First-principles data

- YF$_3$(010) with one added YF$_3$ unit, reaction Y* + 3 F* + 2 Al(CH3)3(g) → YF(CH3)2(g) + 2 AlF(CH3)2(g) at the added Y atom (originally bonded to 6 F), 1.66 nm² supercell: RPBE//r2SCAN+rVV10 (remark: r2SCAN+rVV10 missed its lab check on which materials etch) overall reaction energy per removed atom 3.13 eV
- β-ZrF$_4$(100) with one ZrF$_4$ adunit, reaction Zr* + 4 F* + 2 N2H4(g) → ZrF4(N2H4)2(g) at the added Zr atom (originally bonded to 6 F), 1.54 nm² supercell: ωB97M-V//r2SCAN+rVV10 (remark: not checked against measurements) overall reaction energy per removed atom -0.14 eV